{"compound": "In3PAsSb", "space_group": "#21", "method": "r2SCAN", "formation enthalpy [eV/atom]": -0.30}
{"compound": "AlGa2P2Sb", "space_group": "#8", "method": "PET-OMAD-S (machine-learned potential)", "formation enthalpy [eV/atom]": -0.32}
{"compound": "AuSbSn", "space_group": "#129", "method": "PBEsol", "formation enthalpy [eV/atom]": 0.02}
{"compound": "Zr3SiO8", "space_group": "#121", "method": "SevenNet-0 (machine-learned potential)", "formation enthalpy [eV/atom]": -3.19}
{"compound": "Cu2HgSnS2TeSe", "space_group": "#8", "method": "LDA", "remark": "doubtful: it includes the strain energy of another functional's geometry", "formation enthalpy [eV/atom]": -0.26}
{"compound": "CaPtSiGe2", "space_group": "#107", "method": "HSE06", "remark": "doubtful: it includes the strain energy of another functional's geometry", "formation enthalpy [eV/atom]": -0.62}
{"compound": "Hf8Pd", "space_group": "#139", "method": "PBEsol", "formation enthalpy [eV/atom]": -0.06}
{"compound": "Zn2SnGeP4", "space_group": "#82", "method": "LDA", "formation enthalpy [eV/atom]": -0.19}
{"compound": "VPb2Cl6", "space_group": "C2/m", "method": "rVV10", "formation enthalpy [eV/atom]": -1.34}
{"compound": "Zr2ZnGa", "space_group": "#123", "method": "r2SCAN", "formation enthalpy [eV/atom]": -0.43}
{"compound": "Ti4Ru4C3N", "space_group": "#107", "method": "vdW-DF-cx", "remark": "doubtful: it includes the strain energy of another functional's geometry", "formation enthalpy [eV/atom]": -0.79}
{"compound": "Ti6Zn4AlCd", "space_group": "#12", "method": "PET-OMat-S (machine-learned potential)", "formation enthalpy [eV/atom]": -0.19}
{"compound": "Al2SiTe", "space_group": "I-42d", "method": "PET-OMAD-S (machine-learned potential)", "formation enthalpy [eV/atom]": -0.10}
{"compound": "Ru2ZnAl3", "space_group": "Cmmm", "method": "RPA@r²SCAN", "formation enthalpy [eV/atom]": -0.52}
{"compound": "ZrVCu2Ge4", "space_group": "#99", "method": "OFR2", "remark": "doubtful: it includes the strain energy of another functional's geometry", "formation enthalpy [eV/atom]": -0.30}
{"compound": "Lu4S4TeSe", "space_group": "#12", "method": "PET-MAD-S 1.6 (machine-learned potential)", "formation enthalpy [eV/atom]": -2.17}
{"compound": "V2NbNi", "space_group": "P4/mmm", "method": "RPA@PBEsol", "remark": "doubtful: it includes the strain energy of another functional's geometry", "formation enthalpy [eV/atom]": 0.01}
{"compound": "Cs2SICl3Br2", "space_group": "#42", "method": "LDA", "formation enthalpy [eV/atom]": -1.27}
{"compound": "FePTe", "space_group": "#14", "method": "PBEsol", "formation enthalpy [eV/atom]": -0.48}
{"compound": "B2AsP", "space_group": "Cm", "method": "PBEsol", "formation enthalpy [eV/atom]": -0.21}
{"compound": "GaTaO4", "space_group": "#65", "method": "PBEsol", "formation enthalpy [eV/atom]": -2.50}
{"compound": "NiCoS2", "space_group": "#115", "method": "LAK", "remark": "not the ground state; doubtful: it includes the strain energy of another functional's geometry", "formation enthalpy [eV/atom]": -0.36}
{"compound": "OsOBr2", "space_group": "#71", "method": "LDA", "remark": "doubtful: it includes the strain energy of another functional's geometry", "formation enthalpy [eV/atom]": -0.83}
{"compound": "Nb4Ru3Al", "space_group": "#123", "method": "PET-OMAD-S (machine-learned potential)", "formation enthalpy [eV/atom]": -0.19}
{"compound": "LaMgZn2Al2", "space_group": "P-3m1", "method": "WC", "formation enthalpy [eV/atom]": -0.30}
{"compound": "Ga4InAs5", "space_group": "I-4m2", "method": "LDA", "remark": "doubtful: it includes the strain energy of another functional's geometry", "formation enthalpy [eV/atom]": -0.27}
{"compound": "TiCoAg", "space_group": "#107", "method": "LAK", "remark": "doubtful: it includes the strain energy of another functional's geometry", "formation enthalpy [eV/atom]": 0.22}
{"compound": "SrCa2NP", "space_group": "#123", "method": "LDA", "formation enthalpy [eV/atom]": -1.12}
{"compound": "Y2HfN3", "space_group": "#164", "method": "RPA@r²SCAN", "formation enthalpy [eV/atom]": -1.90}
{"compound": "BeMg3Se4", "space_group": "#121", "method": "LAK", "remark": "doubtful: it includes the strain energy of another functional's geometry", "formation enthalpy [eV/atom]": -1.25}
{"compound": "BeCdGe2As4", "space_group": "I-4", "method": "r2SCAN", "formation enthalpy [eV/atom]": -0.16}
{"compound": "In5GaAs3Bi3", "space_group": "P3m1", "method": "PBEsol", "formation enthalpy [eV/atom]": -0.01}